First-principles data

Compound & System & Method & Remark & log10 of the reactive sticking coefficient at 300 °C, neglecting site blocking by the layer \\
\hline
elementary step Ir(CH2CHCH2)(CO)3* → Ir(CH2CHCH2)(CO)2* + CO* on Ir(211) at an O precoverage of 7.7 nm⁻² & 1.82 nm² cell & harmonic transition-state theory on r2SCAN+rVV10//rev-vdW-DF2 & the same calculation in rev-vdW-DF2 missed its lab check on clean surfaces' barriers; may be too fast, as any rise to the separated fragments isn't counted & 0.0 \\
elementary step HCOOH* → HCOO* + H* on the Ru(0001) surface precovered by 1.3 chd nm⁻² & 1.59 nm² cell, chd: 1,3-cyclohexadiene & harmonic transition-state theory on optB88-vdW//rev-vdW-DF2 & the same calculation in rev-vdW-DF2 missed its lab check on clean surfaces' barriers; the search may have missed a lower arrangement of the layer; any barrier to entering the layer is left out & 0.0 \\